DD-PBE0 on HSE06 geometries run on β-Ga2O3 (C2/m), Al on Ga's site next to Li on Ga's site, charge 0, spin 1, on the Ga site with 4 O at a mean 1.84 Å and the Ga site with 6 O at a mean 2.00 Å, about C1 symmetry, nucleus: O with 3 Ga at 1.85 to 2.00 Å, 2.49 Å from the atom with the most spin finished: isotropic part of the ¹⁷O hyperfine tensor = -16.5 MHz, anisotropic ¹⁷O hyperfine coupling constant b (A∥ = a + 2b) = -10.8 MHz, ¹⁷O quadrupole coupling constant = 3.65 MHz, spin density integrated over the atom's Voronoi cell = 0.121 electrons
r²SCAN on HSE06 geometries run on zircon-type HfSiO4, Cu replacing Hf, charge +1, spin 2, about C1 symmetry, nucleus: O with 1 Si at 1.67 Å and 1 Hf at 2.15 Å, 2.94 Å from the atom with the most spin (remark: a lower, rearranged state exists; in a test radical the isotropic part was over 25% off the all-electron value) finished: isotropic part of the ¹⁷O hyperfine tensor = -20.6 MHz, anisotropic ¹⁷O hyperfine coupling constant b (A∥ = a + 2b) = -25.1 MHz
DD-PBE0 on HSE06 geometries run on monoclinic ZrO2 (P21/c), Mo on Zr's site, charge +1, spin 1/2, about C1 symmetry, nucleus: O with 1 Mo at 2.03 Å and 3 Zr at 2.20 to 2.33 Å, 2.03 Å from the atom with the most spin finished: isotropic part of the ¹⁷O hyperfine tensor = 0.94 MHz, anisotropic ¹⁷O hyperfine coupling constant b (A∥ = a + 2b) = -3.78 MHz, ¹⁷O quadrupole coupling constant = -2.67 MHz, spin density integrated over the atom's Voronoi cell = 0.018 electrons
r²SCAN on HSE06 geometries run on HfO2 (Pca2_1), pair made of La replacing Hf and F replacing O, charge +1, spin 1/2, on the O site with 3 Hf at a mean 2.10 Å, about C1 symmetry, nucleus: O with 1 O at 2.07 Å and 4 Hf at 2.19 to 2.33 Å, 2.07 Å from the atom with the most spin (remark: a lower, rearranged state exists; the electron may be partly the host's own; in a test radical the isotropic part was over 25% off the all-electron value) finished: isotropic part of the ¹⁷O hyperfine tensor = -85.6 MHz, anisotropic ¹⁷O hyperfine coupling constant b (A∥ = a + 2b) = -62.8 MHz
HSE06 run on Si2N2O (Cmc2_1), pair made of P replacing Si and Al replacing Si, charge +1, spin 1/2, about C1 symmetry, nucleus: O with 2 Si at 1.61 to 1.64 Å, 2.65 Å from the atom with the most spin finished: isotropic part of the ¹⁷O hyperfine tensor = -10.7 MHz, anisotropic ¹⁷O hyperfine coupling constant b (A∥ = a + 2b) = -4.71 MHz, ¹⁷O quadrupole coupling constant = -5.12 MHz, quadrupolar asymmetry parameter η_Q = 0.24, spin density integrated over the atom's Voronoi cell = 0.024 electrons, atomic s spin population ρ_s (PAW sphere) = 0.001 electrons
r²SCAN on HSE06 geometries run on alpha-Al2O3 (R-3c), Y on Al's site next to a vacancy of O, charge -1, spin 1/2, about C1 symmetry, nucleus: O with 3 Al at 1.80 to 1.92 Å and 1 Y at 2.27 Å, 2.27 Å from the atom with the most spin (remark: in a test radical the isotropic part was over 25% off the all-electron value) finished: isotropic part of the ¹⁷O hyperfine tensor = -26.3 MHz, anisotropic ¹⁷O hyperfine coupling constant b (A∥ = a + 2b) = -4.74 MHz
HSE06 run on MgO, pair made of B replacing Mg and Al replacing Mg, charge +1, spin 1/2, about Cs symmetry, nucleus: O with 1 B at 1.53 Å and 5 Mg at 2.09 to 2.39 Å, 1.53 Å from the atom with the most spin, mean of 2 alike finished: isotropic part of the ¹⁷O hyperfine tensor = -64.5 MHz, anisotropic ¹⁷O hyperfine coupling constant b (A∥ = a + 2b) = -6.22 MHz, ¹⁷O quadrupole coupling constant = -4.25 MHz, quadrupolar asymmetry parameter η_Q = 0.08, spin density integrated over the atom's Voronoi cell = 0.045 electrons, atomic s spin population ρ_s (PAW sphere) = 0.007 electrons
PBEsol on HSE06 geometries run on rutile GeO2 (P4_2/mnm), pair made of an O vacancy and F replacing O, charge 0, spin 1/2, about C2v symmetry, nucleus: O with 3 Ge at 1.88 to 1.89 Å, 4.37 Å from the atom with the most spin, mean of 4 alike finished: isotropic part of the ¹⁷O hyperfine tensor = -9.72 MHz, anisotropic ¹⁷O hyperfine coupling constant b (A∥ = a + 2b) = -0.93 MHz, ¹⁷O quadrupole coupling constant = 7.62 MHz, spin density integrated over the atom's Voronoi cell = 0.006 electrons
r²SCAN on HSE06 geometries run on ZnO, pair made of Na replacing Zn and N replacing O, charge -1, spin 1/2, about C3v symmetry, nucleus: O with 4 Zn at 1.96 to 2.01 Å, 3.01 Å from the atom with the most spin, mean of 3 alike (remark: in a test radical the isotropic part was over 25% off the all-electron value) finished: isotropic part of the ¹⁷O hyperfine tensor = -13.1 MHz, anisotropic ¹⁷O hyperfine coupling constant b (A∥ = a + 2b) = -4.89 MHz
r²SCAN on HSE06 geometries run on ordered Hf0.5Zr0.5O2 (Pc), Ag replacing Hf, polar orthorhombic phase, Hf and Zr in alternate (001) planes, charge -2, spin 1/2, about C1 symmetry, nucleus: O with 1 Hf at 2.01 Å, 1 Zr at 2.10 Å and 1 Ag at 2.16 Å, 2.16 Å from the atom with the most spin (remark: in a test radical the isotropic part was over 25% off the all-electron value) finished: isotropic part of the ¹⁷O hyperfine tensor = -57.5 MHz, anisotropic ¹⁷O hyperfine coupling constant b (A∥ = a + 2b) = -21.3 MHz
PBEsol on HSE06 geometries run on tetragonal SrTiO3 (I4/mcm), Ag replacing Ti, charge -1, spin 1, about C1 symmetry, nucleus: O with 1 Ti at 1.88 Å, 1 Ag at 2.08 Å and 4 Sr at 2.59 to 2.92 Å, 2.08 Å from the atom with the most spin, mean of 3 alike (remark: some of the distortion may be the host's own) finished: isotropic part of the ¹⁷O hyperfine tensor = -32.2 MHz, anisotropic ¹⁷O hyperfine coupling constant b (A∥ = a + 2b) = -13.6 MHz, ¹⁷O quadrupole coupling constant = -4.37 MHz, spin density integrated over the atom's Voronoi cell = 0.169 electrons
r²SCAN on HSE06 geometries run on cubic Y2O3 (Ia-3), Si on Y's site, charge 0, spin 1/2, on the Y site with 6 O at a mean 2.28 Å, about C1 symmetry, nucleus: O with 4 Y at 2.21 to 2.30 Å, 4.17 Å from the atom with the most spin (remark: this charge is never the stable one; in a test radical the isotropic part was over 25% off the all-electron value) finished: isotropic part of the ¹⁷O hyperfine tensor = -15.4 MHz, anisotropic ¹⁷O hyperfine coupling constant b (A∥ = a + 2b) = -2.84 MHz